the reaction cyclo[C(CHCH3)CHCH(O)CHCH]* + O* → cyclo[C(CCH3)CHCH(O)CHCH]* + OH* on Ru(10-11) | r2SCAN+rVV10//rev-vdW-DF2 (remark: the same calculation in rev-vdW-DF2 missed its lab check; a lower path, on which other bonds change too, may exist) | activation barrier from the separately adsorbed reactants: 1.48 eV
Langmuir–Hinshelwood step Al(CH3)2* + MoO2Cl2* → Al(CH3)2Cl* + MoO2Cl* on Mo(111) | r2SCAN+rVV10//rev-vdW-DF2 (remark: the same calculation in rev-vdW-DF2 missed its lab check; a lower minimum lies just before the saddle; the top lies below the separated reactants or products) | activation barrier from the separately adsorbed reactants: -0.07 eV